Calculated properties

At the ωB97M-V/SMD//B3LYP-D4 level, Si-N bond breaking by HF2⁻(aq) in SiCN modeled as a Si(NH2)3-N(CH3)2 cluster (extra explicit waters: 3, etchant: 1 M, mechanism: associative) (remark: this method missed its lab check; ωB97M-V's Si-N barriers are far below those from measured etch rates) shows a Gibbs energy barrier at 25 °C (largest rise from the reactants or any minimum reached first) of 21.0 kJ/mol, a log10 of the Eyring rate per bond in s⁻¹ (25 °C, 1 mol/L of etchant) of 9.1 and a log10 of the second-order Eyring rate constant per bond in L mol⁻¹ s⁻¹ (25 °C, dilute limit) of 9.1.